- c-silicon, nitrogen–oxygen defect pair ($\mathrm{N_{i}}$–$\mathrm{O_{i}}$), net charge +1 e: DFT-r2SCAN (remark: such values missed their lab check; one k-point can split like atoms by about 0.3 eV; the frozen core may make Si's shifts 10 to 20% too large) initial-state E$_B$(defective) − E$_B$(pristine) for Si 2p, averaged over 2 atoms 1.3 Å from the defect center 1.54 eV, initial-state Si 2p core-level binding-energy shift relative to the perfect crystal (single atom 3.0 Å from the defect center, lower value of the 2 inequivalent sites at that distance) 0.70 eV, initial-state Si 2p core-level binding energy shift relative to the pristine crystal for an atom 3.0 Å from the defect center (higher value of 2 inequivalent site types at that distance) 1.37 eV, initial-state E$_B$(defective) − E$_B$(pristine) for Si 2p, averaged over 4 atoms 3.1 Å from the defect center 0.18 eV, initial-state E$_B$(defective) − E$_B$(pristine) for Si 2p, averaged over 2 atoms 4.0 Å from the defect center 0.36 eV, average initial-state Si 2p core-level shift (CLS, binding-energy scale) from pristine bulk for 2 atoms in the shell 4.1 Å from the defect center, lower in value of the shell's 2 environments 0.07 eV